First-principles data

r2SCAN+D3(BJ) predicts that LiBi3O4At2 (space group Amm2, orthorhombic) has a formation energy per atom of -1.35 eV atom⁻¹.
DFT (PBEsol) gives the (101) surface of V3Cr2Ru (space group P4/mmm, tetragonal) (8.3 Å slab) a vacuum work function of 3.93 eV.
DFT (PBEsol) gives the (001) surface of SrSeO4 (space group P21/c) (6.9 Å film) a conduction band minimum below the vacuum level of 3.79 eV.
vdW-DF2 predicts that scheelite-type CaMoO4 (space group I4_1/a, tetragonal) (remark: doubtful: it includes the strain energy of another functional's geometry) has a formation energy per atom of -2.93 eV atom⁻¹. Experimentally, it has a formation enthalpy of -1541.4 kJ/mol (single crystal, 298 K).
WC gives Pd6Ag7Hg (space group C2, monoclinic) a DOS within ~0.4 eV of E_F of 0.400 states/eV per atom.
DFT (PBEsol) predicts that N incorporated on the O sublattice (N_O) (3-fold site) in beta-CoSO4 (substituted fraction x = 1/32) (remark: not the ground state) has a total spin moment per cell of 23 Bohr magnetons and a maximum spin magnetic moment on a single atom of 2.542 Bohr magnetons.
PET-MAD-S 1.6 (machine-learned potential) predicts that MgCd3Hf4Pt6 (space group Pm, monoclinic) has a mean atomic volume of 19.0 Å3/atom.
vdW-DF predicts that 1T-TiSe2 has a DOS within ~0.4 eV of E_F of 0.361 states/eV per atom.